Formula; System; Theory; Remark; ΔE_vac relative to the adsorbate-free surface [eV]
am-Al2O3 with a surface OH concentration of 7.2 per nm²; intact adsorbed InMe3, adsorbed at an areal density of 0.90/nm²; r²SCAN on r²SCAN+rVV10 geometries; "one small patch, and a learned potential made the glass; the surface is metastable, as it has a lower form; at best metastable, as a reacted form is lower; a bond of the surface opens"; 0.41
α-cristobalite SiO2 (101) with silanol number αOH = 4.9 nm⁻² (single silanols); adsorbed product of the step O-AlCl2* + NH3 → O-AlCl(NH2)* + HCl (earlier: AlCl3 monomer binds at O-H and loses Cl as HCl), adsorbed at an areal density of 0.61/nm²; r²SCAN on r²SCAN+rVV10 geometries; the product may have lower forms; -0.06
amorphous HfO2 with 6.7 OH per nm²; adsorbed product of the step O-H* + Hf(NMe2)4 → O-Hf(NMe2)3* + HNMe2, coverage 0.84 per nm²; r²SCAN on r²SCAN+rVV10 geometries; "one small patch, and a learned potential made the glass; the product may have lower forms"; -0.01
bare Si(100), with buckled dimers (p(2×2)); intact adsorbed hexafluoroacetylacetone (enol), coverage 0.85 per nm²; r²SCAN on r²SCAN+rVV10 geometries; -; 0.04
am-InGaZnO4 with a surface OH concentration of 6.9 per nm²; adsorbed product of the step O-H* + O-Mg(C5H5)* → (O)2Mg* + CpH (earlier: MgCp2 binds at O-H and loses Cp as CpH), adsorbed at an areal density of 0.86/nm²; r²SCAN on r²SCAN+rVV10 geometries; "one small patch, and a learned potential made the glass; the surface is metastable, as it has a lower form; the product may have lower forms"; 0.66